DFT results

## hydroxylated m-ZrO2(-111) (4.5 bridging OH nm⁻²) after exchange of 0.8 OH nm⁻² for Br, 1.33 nm^2 surface supercell
r²SCAN+rVV10 results
remark: from a provisional projection
Br-Zr ICOHP (avg.), added Br attached to 1 Zr: -2.81 eV
ICOBI_avg (Br–Zr) for added Br with 1 Br–Zr bonds: 0.50

## the reaction AlH3Cl* → AlH2Cl* + H* on Cu(111)
rev-vdW-DF2 results
d(Al–H) at the transition state for the bond being cleaved: 1.95 angstrom
rigid-slab imaginary frequency at the first-order saddle point, given as a positive number: 181 1/cm
Bader charge on the adsorbate in the transition state (net): -0.10 e
ZPVE correction to the forward barrier height: -0.06 eV

## amorphous InGaZnO4 of low density (4.75 g/cm³), O atom (bonded to 1 In and 2 Ga; 2.14 Å from the defect) at interstitial H (charge +1; as a hydroxyl; nearest metals Zn at 2.4 Å, In at 2.5 Å, Zn at 2.6 Å, Ga at 3.3 Å and Ga at 3.7 Å)
HSE06 on r²SCAN geometries results
remark: such values missed their lab check; a learned potential made the glass
¹⁷O C_Q: 4.04 MHz

## B-tantalum pentoxide, Sr substitutional on Ta
r²SCAN with HSE06 band edges results
most positive stable charge: 3 e
minimum stable charge state: -3 e

## clean Mo(110) single-crystal surface, ordered monolayer of the phosphonic acid C8H19O3P (R-PO(OH)2 → RPO3* + H2, R = octyl)
BEEF-vdW on rev-vdW-DF2 geometries results
remark: this kind of calculation missed its lab check
surface coverage that minimizes the energy per molecule (out of 3.58, 4.09 and 4.77): 3.58 molecules/nm²

## bare Ge(100), with buckled dimers (p(2×2)), reaction SiH2Cl2 → SiH2Cl* + Cl*, 1.28 nm² cell
r²SCAN+rVV10 results
remark: not checked against measurements
E(adsorbed products) − E(separated reactants): -1.39 eV

## cubic diamond (carbon), H-As pair (H_i–As_C), charge 0, C3v symmetry, atom: the defect's H, with 1 As and 3 C as neighbours
r2SCAN results
on-site IFC along the stiffest principal axis (rest of the lattice fixed): 29.0 eV/Å²
on-site force constant along the intermediate principal axis (all other atoms fixed): 12.6 eV/Å²
minimum principal value of the onsite force-constant tensor Φii (all other atoms clamped): 12.4 eV/Å²
EZP(H) − EZP(D) in the harmonic approximation: 117 meV

## clean RuAl(110), surface Ru atom (bonded to 6 Al and 4 Ru, and to 2 Cl of the adsorbate; 0.1 Å above the adsorbate-free surface's top heavy atom) beside reacted Si2Cl6 (split into Cl3Si2 (on Ru) and 3 × Cl (on Al and Ru)), areal coverage of 1.00 per square nanometer
RPBE ΔSCF on r²SCAN+rVV10 geometries results
remark: its lab check passed, but had no case like this; its calibration, in a metal, may not carry over; other products may be lower
Ru 3d5/2 XPS peak position on a Fermi-referenced binding-energy scale calibrated with one measured line: 279.00 eV